compound  case  method  TS Ru···O distance (bond cleavage) [Å]  TS imaginary mode frequency with a frozen slab (absolute value) [cm^-1]  net adsorbate charge at the transition state from Bader analysis [e]  zero-point energy contribution to the forward activation barrier [eV]
reaction RuO(hfac)* → Ru(hfac)* + O* on Ru(0001)  hfac: hexafluoroacetylacetonate  rev-vdW-DF2  2.98  55  -1.82  -0.02